According to HSE06 ΔSCF on r²SCAN geometries, the S_C–S_C pair in C in Fd-3m (charge -2, atom: S with 7 C at 1.67 to 2.11 Å and 1 S at 2.34 Å, part of the defect) (remark: such values missed their lab check, which had only other elements; one k-point can split like atoms by about 0.3 eV) has a ΔE_B(S 2p) relative to S_C (q = +2) of -7.93 eV.
According to a mean-field microkinetic model on rev-vdW-DF2 (worse than guessing on published processes), RuSi thermal ALD (RuH2(PF3)4/purge/SiH2I2/purge) on RuSi(110) (CsCl-type, Ru/Si-terminated) (doses: 10 Pa for 2 s then 100 Pa for 10 s, with 5 s purges) (remark: this model missed its lab check; growth from the precursor alone may be false; some by-products' volatility is assumed; by-products leave only because the model's crowding weakens their binding; unlimited, CVD-like growth from an endless supply of gas, off the film's composition, with solid SiP favoured; the precursor alone deposits more if its residues can form a compound; not yet steady) has a net per-cycle Ru growth at 300 °C of 0.43 atoms/nm² and a net per-cycle Si growth at 300 °C of 0.64 atoms/nm².
According to G0W0@ωB97X-D3(BJ)//ωB97X-D3(BJ), gaseous RhCp(CO)(PF3) (name: carbonyl(cyclopentadienyl)(trifluorophosphine)rhodium) (remark: not checked against measurements) has a BE of occupied level 7 (levels counted from the highest, degeneracies grouped) of 12.9 eV, a BE of occupied level 8 (levels counted from the highest, degeneracies grouped) of 13.7 eV, a BE of occupied level 9 (levels counted from the highest, degeneracies grouped) of 14.3 eV, a BE of occupied level 10 (levels counted from the highest, degeneracies grouped) of 14.5 eV, a BE of occupied level 11 (levels counted from the highest, degeneracies grouped) of 15.5 eV and a BE of occupied level 12 (levels counted from the highest, degeneracies grouped) of 15.6 eV.
At the DD-PBE0 on HSE06 geometries level, the Y_Hf–Al_Hf pair in monoclinic HfO2 (charge -1, spin 1/2, about C1 symmetry, nucleus: Hf with 7 O at 2.02 to 2.31 Å, 2.14 Å from the atom with the most spin) (remark: this charge is never the stable one) shows a N↑ − N↓ in the atom's Voronoi cell of -0.016 electrons.
At the HSE06 ΔSCF on r²SCAN+rVV10 geometries level, a C atom (in C2H3O2; bonded to 3 H and C) of reacted acetic acid (split into C2H3O2 (on Zr) and H (on O)) on OH-terminated m-ZrO2(001) (7.5 bridging OH nm⁻²) (coverage 0.93 per nm²) (remark: not checked against measurements; other products may be lower) shows a C 1s binding energy shift relative to C bonded to 3 H and C in gas-phase AcOH of -1.47 eV.
At the HSE06 ΔSCF level, an O atom (bonded to 1 Zn at 1.93 Å and 2 Hf at 2.00 to 2.16 Å; 3.5 Å from the defect's centre; 1.2 Å into the amorphous HfO2 from the interface) at an O vacancy (charge +2; 2.0 Å into the amorphous InGaZn4O7 from the interface) in a stack of amorphous InGaZn4O7 with an amorphous HfO2 overlayer (remark: atoms' shifts narrowly missed their lab check; one small model of the interface; includes a wider rearrangement of the stack; atoms move off their sites) shows an O 1s XPS peak shift toward higher binding energy from the average position inside the amorphous HfO2 before the defect is introduced of 0.50 eV.
At the r²SCAN+rVV10 level, the reaction N-H* + Sn(iPr)(NMe2)3 → N-Sn(iPr)(NMe2)2* + HNMe2 (first ligand exchange) on (0001) face of β-Si3N4 bearing 6.0 NH2 and 6.0 NH per 100 Å² (1.50 nm² cell) shows a vacuum-aligned highest occupied eigenvalue of the initial slab of -4.24 eV, a slab ε_LUMO referenced to the vacuum level (before reaction) of -0.54 eV, a Δμ_z per cell at the TS relative to the surface before reaction (z along the outward normal) of -0.25 e Å and a Hirshfeld charge on the reacting H atom in the transition state of 0.06 e.
At the r2SCAN level, the arsenic vacancy near the interface between Al2O3 and Ga-terminated GaAs(001) (1.7 Å into the GaAs from interface 1, the upper cation-terminated (001) face of GaAs against Al2O3) (remark: one site in one model; a metastable level in HSE06; the defect moves or rebonds away from this site; includes a wider rearrangement of the stack; a lower state of another sort isn't counted; the same calculation in HSE06 missed its lab check) shows a +1/0 CTL relative to the GaAs VBM of 0.64 eV.
At the r2SCAN level, the O_i–W_In pair in bixbyite In2O3 in Ia-3 (charge +1, C1 symmetry, local vibrational mode: the 3rd highest of 5, mostly of atoms other than the defect's O) shows a mode kinetic energy fraction on O at 2.59 Å from the defect's O of 0.30, a mode kinetic energy fraction on O at 2.51 Å from the defect's O of 0.20, a mode kinetic energy fraction on O at 2.31 Å from the defect's O of 0.18, a fraction of the mode's kinetic energy localized on the defect's O atom of 0.06 and a mode kinetic energy fraction on O at 2.39 Å from the defect's O of 0.03.
According to transition-state theory on HSE06-D3(BJ)//r²SCAN+rVV10, the reaction O-H* + GaMe2(OiPr) → O-GaMe(OiPr)* + CH4 (first ligand exchange) on hydroxylated β-Ga2O3(010) with 5.8 terminal and 5.8 bridging OH/nm² (1.37 nm² cell) (remark: r2SCAN+rVV10 missed its lab check on barriers; a higher saddle may lie on the way; other bonds change too) has a log₁₀ of the first-order rate constant for reaction from the adsorbed state, in s⁻¹, at 100 °C of -5.4, a log₁₀ of the first-order rate constant for reaction from the adsorbed state, in s⁻¹, at 200 °C of -1.6, a log₁₀ of the first-order rate constant for reaction from the adsorbed state, in s⁻¹, at 300 °C of 0.8 and a log₁₀ of the first-order rate constant for reaction from the adsorbed state, in s⁻¹, at 400 °C of 2.6.
At the r2SCAN level, cerium-doped α-Ga2O3 (R-3c), 3.12% Ga-site substitution, 1.3×10²¹ cm⁻³ (periodic array of neutral dopants, at the undoped r2SCAN lattice) (remark: the same calculation in HSE06 missed its lab check; dopant states pin the Fermi level, so the carrier count is an estimate) shows a relative change in optical effective mass due to spin-orbit coupling for the undoped host with rigid bands at the same electron density of 0.0 %.
At the RPBE ΔSCF on r²SCAN+rVV10 geometries level, an O atom (bonded to H and C, and to Si of the surface) of intact adsorbed tBuOH on adsorbate-free CoSi2(111) cut to expose an intact Si-Co-Si sandwich layer (coverage 0.91 per nm²) (remark: not checked against measurements) shows a core-level O 1s binding-energy shift (relative to O bonded to H and C in gaseous tBuOH, after adding the adsorbate-free surface's work function) of 0.24 eV.
According to RPBE, diffusion of the pair of substitutional Ta and a vacancy on Si sites along the (114)[1-10] symmetric tilt grain boundary in C11b MoSi2 (remark: not checked against measurements) has a diffusion barrier along [22-1] of 4.93 eV.
At the LAK on r²SCAN geometries level, substitutionally W-doped MgZnO2 (Pmc21, 6.25% of Mg sites, 1.3×10²¹ cm⁻³) (ordered alloy, periodic array of neutral dopants, at the undoped r2SCAN lattice, site symmetry m, no spin-orbit coupling) (remark: not checked against measurements; another form is close in energy, and other methods may prefer it) shows a shift of the valence band maximum on doping, referenced to the host atomic cores of -0.034 eV, a retained spectral weight at the valence band maximum (VBM) of 86 %, a percentage contribution of tungsten to the valence band maximum (VBM) of 0.1 % and a valence band edge spin splitting (minority minus majority) of 0.004 eV.
At the HSE06-D3(BJ)//r²SCAN+rVV10 level, the etch step (*Ge)(*GeH)2GeCl + Cl2(g) → (*GeH)2GeCl2 + *GeCl (Cl2 breaking the Ge-Ge back bond) on Ge(110), with one H on each top Ge atom (1.36 nm² cell) (remark: not checked against measurements) shows a ΔE from the separated reactants to the product of -2.08 eV.
According to rev-vdW-DF2, the reaction Zr(C2H4)CpCl2* → ZrCpCl2* + C2H4* on Al-terminated D023-ZrAl3(110) (remark: this method puts whole depositions too far uphill) has a reaction energy at infinite separation of the adsorbed species of -0.40 eV.
At the r²SCAN-D4//ωB97X-D3(BJ) level, the RC of IrCl3 + N2O -> IrOCl3 + N2 (gas-phase oxygen transfer) (triplet) (remark: not checked against measurements; strong spin-orbit coupling is left out) shows a relative enthalpy ΔH at 298 K (isolated reactants taken as zero) of -35.5 kJ/mol.
According to LC-ωPBE-D3(BJ)/SMD//B3LYP-D4, the aqueous oxidation of the Ge-Ge bond of Ge(OGeH3)3-GeH3 (a cluster model of germanium under its native oxide) by peracetic acid (3 further explicit waters, etchant at 1 mol/L, multistep oxidation) (remark: this method missed its lab check) has a ΔG of the reactant complex vs. separated reactants (25 °C) of 12.2 kJ/mol, a G_rel of the intermediate (adduct, 25 °C, separated reactants as reference) of 36.5 kJ/mol, a TS2 free energy at 25 °C referenced to infinitely separated reactants (Ge-O bond making, Ge-Ge and O-O bond breaking, 2 H transfers) of 127.4 kJ/mol and a ΔG(separated reactants → product complex) at 25 °C of -356.5 kJ/mol.
At the r²SCAN+rVV10 level, monoclinic P21/c ZrO2 with 3.12% Sr substitution on the cation sublattice and, on the O sublattice, 1.56% charge-compensating plus 1.56% uncompensated vacancies (stress-free, one quasi-random Zr31SrO62 cell) shows a volumetric mass density of 5.772 g/cc and an effective frequency of the polar lattice vibrations of 345 1/cm.
At the r²SCAN on HSE06 geometries level, the point defect Re_Si in 4H-CSi (4H polytype, charge 0, spin 1/2, on the hexagonal site of Si, about Cs symmetry, nucleus: Si with 4 C at 1.88 to 1.90 Å, 3.1 Å from the atom with the most spin, mean of 2 alike) (remark: a mean over unlike nuclei or directions) shows a N↑ − N↓ in the atom's Voronoi cell of 0.020 electrons.
At the RPBE on rescaled r²SCAN geometries level, (100) cleavage through a layer of substitutional Si on Cu sites in Cu in Fm-3m (3.92 Si per nm² or 1 per 4 primitive cells of the plane, neutral cell, cut between atomic planes 1.79 Å apart) (remark: the same calculation in r2SCAN missed its lab check) shows a segregation energy per Si atom from the bulk to the relaxed fracture surface (negative for an embrittler) of -0.16 eV and a relative shift of the relaxed separation work from the pure-crystal value of -3.7 %.
At the r²SCAN+rVV10 level, a free-standing Hf0.5Zr0.5O2 slab (parent phase: tetragonal P42/nmc, orientation: (101), cation layers: 6) (indexed on a 3.6 × 3.6 × 5.2 Å cell, Hf and Zr in alternate planes, bare, doped with 1 Ce for Hf per 45 Å² cell, dopants in the middle layers) (remark: not checked against measurements) shows an average bond-vector change from doping in the 1-from-surface cation layer, both-face mean of 0.07 angstrom, an average bond-vector change from doping in the 2-from-surface cation layer, both-face mean of 0.07 angstrom and an average bond-vector change from doping in the 3-from-surface cation layer, both-face mean of 0.10 angstrom.
At the r2SCAN level, a complex of one oxygen vacancy and 2 hydrogen atoms near the interface of Al2O3 on In0.5Ga0.5As(110) (0.3 Å into the amorphous Al2O3 from interface 1, the upper (110) face of In0.5Ga0.5As against Al2O3) (remark: one site in one model; one charge is only metastable; the glass itself may hold the carrier; includes a wider rearrangement of the stack; the same calculation in HSE06 missed its lab check) shows a +2/0 CTL relative to the In0.5Ga0.5As VBM of 0.74 eV.
According to r2SCAN, interstitial oxygen in amorphous InGaZnO4 (at a site where it rests at charge 0 as a peroxide ion, with O bonded to Ga at 1.86 Å, and O bonded to Zn at 2.01 Å, In at 2.15 Å) (remark: a learned potential made the glass; not checked against measurements, and a related check on crystals missed; one site in one model; includes a lasting rearrangement of the glass) has a transition level (2-/0) above E_v of 0.50 eV.